Simulation summary

Task: estimate the rev-vdW-DF2 result for solid Sr(C14H23)2(thf) (C14H23 has SMILES CC(C)c1cc(C(C)C)c(C(C)C)[cH-]1) (C2/c molecular crystal with 2 formula units in the primitive unit cell).
Answer: mean Sr-O bond length 2.570 Å, mean Sr-C bond length 2.837 Å, shortest intermolecular H-H contact 2.11 Å, shortest intermolecular C-H contact 2.86 Å and shortest intermolecular C-C contact 3.72 Å

Q: What does HSE give for the Ge(N) defect in hexagonal GaN (charge +1, spin 1, about C3v symmetry, nucleus: N with 4 Ga at 1.92 to 1.97 Å, 3.24 Å from the atom with the most spin, mean of 6 alike)?
A: The principal ¹⁴N hyperfine value (smallest in size) is 4.09 MHz, the principal ¹⁴N hyperfine value (middle in size) is 4.10 MHz, the principal ¹⁴N hyperfine value (largest in size) is 10.8 MHz and the core-polarization part of the isotropic ¹⁴N hyperfine coupling is -2.15 MHz.

Task: estimate the LAK on r2SCAN geometries result for an O atom (bonded to 1 In and 3 Zn; 3.27 Å from the defect) at an O vacancy (charge 0; the missing O was bonded to 2 In and 2 Zn; nearest metals Zn at 1.6 Å, In at 2.0 Å, Zn at 2.2 Å, In at 2.6 Å and Zn at 2.7 Å) in amorphous oxide of In and Zn in the atomic ratio 1:3 (remark: such values missed their lab check; a learned potential made the glass; it may ionize in a larger cell; the sign means little, as η is near 1).
Answer: quadrupole coupling C_Q of ¹⁷O 2.12 MHz

Q: What does transition-state theory on r2SCAN+rVV10 give for Mo(CO)6 adsorbed on a full inhibitor layer of isopropanol (bound by iPrOH → C3H7O* + ½ H2; 4.0 per nm²) on bare W(110) (1.48 nm² cell, gas at 10 Pa) (remark: not checked against measurements; it binds more strongly between the inhibitors; with estimated vibrations)?
A: The log10 of the equilibrium fractional coverage by the intact molecule, ignoring reactions (250 °C) is -9.0.

Q: What does rev-vdW-DF2 give for the band of the N-H stretch of weakly hydrogen-bonded NH bonded to two Si (2 modes per cell) at the reacting site before the step N-H* + SiH2I2 → N-SiH2I* + HI on β-Si3N4(0001) with 6.0 NH2/nm² and 6.0 NH/nm² (supercell cross-section 1.5 nm²) (remark: not checked against measurements)?
A: The infrared intensity (per cell, field normal to the surface) is 25 km/mol.

Q: What does r2SCAN+rVV10 give for Hf0.5Zr0.5O2 (Pca2₁) doped with Ti at 6.25% of the cation sublattice (fully relaxed, one Hf15Zr15Ti2O64 SQS, uniform switching through the tetragonal P4_2/nmc structure) (remark: not checked against measurements)?
A: The switching barrier is 56.7 meV per formula unit, the energy of the reversed state relative to the start, with the dopants left in place is 2.4 meV per formula unit and the spontaneous polarization (half the charge switched along c) is 53.7 μC/cm².

Task: estimate the scalar-relativistic ωB97M-V result for the Cl–Co pair (neutral atoms, isolated) (lowest electronic state found, classical scattering, repulsive part of the potential, vs. center-of-mass energy) (remark: not checked against measurements).
Answer: momentum-transfer cross section (at 100 eV) 2.94 Å², momentum-transfer cross section (at 300 eV) 1.77 Å², momentum-transfer cross section (at 1000 eV) 0.935 Å² and momentum-transfer cross section (at 3000 eV) 0.441 Å²

Task: estimate the r²SCAN result for wurtzite-type AlN with zinc substituted on 6.25% and molybdenum on 2.08% of the cation sites (zero pressure, single Al44Zn3MoN48 SQS realization, uniform (no nucleation or domain walls) switching through the layered hexagonal structure) (remark: not checked against measurements).
Answer: switching barrier 217.2 meV per formula unit, energy of the reversed state relative to the start, with the dopants left in place -5.6 meV per formula unit and spontaneous polarization (half the charge switched along c) 133.1 μC/cm²

Q: What does rev-vdW-DF2 with spin-orbit coupling give for a 4-layer stack of InSe in AbbA BaaB AbbA BaaB stacking (stacking listed bottom to top, anions in uppercase) (remark: not checked against measurements)?
A: The computed band gap is 0.62 eV.

Task: estimate the LAK on r2SCAN geometries result for a Zn atom (bonded to 5 O; to 6 O without the defect; 2.10 Å from the defect) at an O vacancy holding two H (charge +2; as one H on metal and a hydroxyl; the missing O was bonded to 1 Ga and 3 Zn; nearest metals Ga at 1.7 Å, Zn at 2.1 Å, Zn at 2.2 Å, Zn at 2.7 Å and Ga at 3.0 Å) in a-In–Ga–Zn–O with cation ratio In:Ga:Zn = 1:3:2 (remark: such values missed their lab check; a learned potential made the glass; includes a lasting rearrangement of the glass).
Answer: quadrupole coupling C_Q of ⁶⁷Zn 18.3 MHz

Q: What does CCSD(T)//ωB97X-D3(BJ) give for gaseous Ir(CO) (name: carbonyliridium) (remark: not checked against measurements; includes a large, rough spin-orbit shift)?
A: The vertical electron affinity is 1.31 eV, the adiabatic electron affinity is 1.44 eV and the anion vertical detachment energy is 1.48 eV.

Q: What does r²SCAN give for the Σ53 (6-41)[11-2] symmetric tilt grain boundary in fcc Al?
A: The shortest Al-Al distance is 2.58 Å.

Task: estimate the LC-ωPBE-D3(BJ)/SMD//B3LYP-D4 with no outer waters result for the aqueous equilibrium [Cu(H2O)4]⁺ + CH4N2S ⇌ [Cu(CH4N2S)(H2O)3]⁺ + H2O (ligand, in any protonation state: thiourea) (remark: the same calculation in ωB97M-V/SMD missed its lab check; the method's mean absolute error on like measurements is 8.8 log units).
Answer: log10 of the binding constant at 25 °C 9.5

Task: estimate the ωB97M-V/SMD//B3LYP-D4 result for the second transition state in the aqueous cleavage of the Si-H bond of Si(OH)F2-H by HF (3 further explicit waters, etchant at 1 mol/L, associative path; at this point: Si-H breaks and 2 H transfers).
Answer: Si-H Wiberg bond order (bond to the leaving group) 0.33, intrinsic atomic orbital charge on the central Si 1.97 e and intrinsic atomic orbital charge on the leaving H -0.25 e

Q: What does PBE0-D3(BJ) give for the gas-phase reaction ZnCl(OiPr) → ZnHCl + Me2CO (remark: not checked against measurements)?
A: The reaction enthalpy at 298 K is 72.1 kJ/mol and the reaction entropy at 298 K and 1 bar is 160 J/(mol K).

Task: estimate the ωB97M-V/SMD//B3LYP-D4 result for B–O bond cleavage in the borosilicate glass cluster model [B(OH)3-OSiH3]⁻ by OH⁻ in aqueous solution (dissociative route in 1 M etchant with 3 extra explicit solvent waters) (remark: this method missed its lab check; continuum solvation is poor at so high a charge).
Answer: Gibbs energy barrier at 25 °C (largest rise from the reactants or any minimum reached first) 58.9 kJ/mol, log10 of the Eyring rate per bond in s⁻¹ (25 °C, 1 mol/L of etchant) 2.5 and log10 of the second-order Eyring rate constant per bond in L mol⁻¹ s⁻¹ (25 °C, dilute limit) 2.5